Calculated properties

α-cristobalite SiO2(101) with 4.9 single silanols per nm², band of the O-H stretch of hydrogen-bonded OH bonded to Si (mixed with the O-H stretch of hydrogen-bonded OH bonded to Hf and Si; one mode per cell) at the reacting site after the step O-HfI3* + H2O → O-HfI2(OH)* + HI (earlier: HfI4 binds at O-H and loses I as HI), 1.6 nm² cell by DFT-PBEsol (remark: not checked against measurements; the product may have lower forms) -> IR intensity per cell with the field normal to the surface 120 km/mol